We ran CHGNet 0.3.0 (machine-learned potential) on MnAu4 intermetallic in C2/m (remark: not the ground state) and found that its highest zone-centre vibration of the computed cell is 102.9 cm⁻¹. When silver cobalt selenide (AgCoSe2) in I-42d is calculated with HSEsol, the calculated band gap is 0.00 eV.